Calculated properties

crystal  method  remark  E_ads (vs. isolated atom, negative = bound) [eV]
isolated Fe adatom on H-covered Ru(0001) (1 ML H, fcc sites)  RPBE  the same calculation in r2SCAN+rVV10 missed its lab check on metal adatoms  -2.655
a single W adatom on Cu(100) with a quarter monolayer of Cl  r2SCAN+rVV10  this method missed its lab check on metal adatoms; the adatom is metastable, as it's lower once it enters or rearranges the surface; functionals disagree on its spin; the added element's arrangement is assumed  -5.014
Sn/ZrN(100) (single adatom, bare surface)  rev-vdW-DF2  the same calculation in r2SCAN+rVV10 missed its lab check on metal adatoms; the program warned about an electronic state  -3.557
isolated W adatom on one Rh layer pseudomorphic with Ir(111)  r2SCAN+rVV10  this method missed its lab check on metal adatoms; the program warned about an electronic state; the added element's arrangement is assumed  -6.334
isolated Cu adatom on strained Ag(111) (in-plane εxx = εyy = −3%)  GGA-PBEsol  the same calculation in r2SCAN+rVV10 missed its lab check on metal adatoms  -2.612
Fe adatom on Rh(100)  r2SCAN+rVV10  this method missed its lab check on metal adatoms; the program warned about an electronic state  -4.922
a single Zn adatom on bare NiAl(110)  rev-vdW-DF2  the same calculation in r2SCAN+rVV10 missed its lab check on metal adatoms  -1.022
one Ru adatom on adsorbate-free anatase TiO2(101)  rev-vdW-DF2  the same calculation in r2SCAN+rVV10 missed its lab check on metal adatoms; it lies within the top layers, so is no ordinary adatom  -3.745
a single Hf adatom on Pt(100)  GGA-PBEsol  the same calculation in r2SCAN+rVV10 missed its lab check on metal adatoms  -9.908
single Sn adatom on θ-TaN(0001), with a full layer of NH in the places of the next N  RPBE  the same calculation in r2SCAN+rVV10 missed its lab check on metal adatoms; an idealized termination  -1.819
isolated W adatom on strained Ti(0001) (in-plane εxx = εyy = −3%)  RPBE  the same calculation in r2SCAN+rVV10 missed its lab check on metal adatoms; functionals disagree on its spin; the clean slab's structure differs between functionals  -5.530
Os/TiN(100) (single adatom, bare surface)  r2SCAN+rVV10  this method missed its lab check on metal adatoms; the program warned about an electronic state  -4.360
isolated Os adatom on the clean (001) surface of tetragonal β-Mo2N-type W2N  r2SCAN+rVV10  this method missed its lab check on metal adatoms; the adatom is metastable, as it's lower once it enters or rearranges the surface; the slab's magnetism may be an artefact; the surface is metastable, as it has a lower form  -6.807
single Ti atom adsorbed on the Ta(110) surface at a biaxial tensile strain of 3%  r2SCAN+rVV10  this method missed its lab check on metal adatoms; functionals disagree on its spin  -4.613
single Mn adatom on monolayer h-BN  rev-vdW-DF2  the same calculation in r2SCAN+rVV10 missed its lab check on metal adatoms; a closer site of lower spin may have been missed  -0.160
a single Al adatom on Al(111) with Cu in a quarter of its top layer  GGA-PBEsol  the same calculation in r2SCAN+rVV10 missed its lab check on metal adatoms; the added element's arrangement is assumed  -3.565